Computed values

[PBEsol on r2SCAN geometries] Zr_Ta substitutional defect in amorphous Ta4N, mean value over the sites sampled (remark: not checked against measurements; a learned potential made the glass; only 1 site gave a value; sites were chosen for an easy hop of the host's atom): vacancy-mediated migration barrier into an adjacent Ta vacancy = 0.73 eV, excess activation energy of vacancy-mediated hopping over Ta's own (hop barrier difference less vacancy binding) = -0.97 eV
[PBEsol on r2SCAN geometries] Pd_Ta substitutional defect in amorphous Ta39Al14N47, mean value over the sites sampled (remark: not checked against measurements; a learned potential made the glass; some hops don't start from their lowest state; sites were chosen for an easy hop of the host's atom): vacancy-mediated migration barrier into an adjacent Ta vacancy = 0.59 eV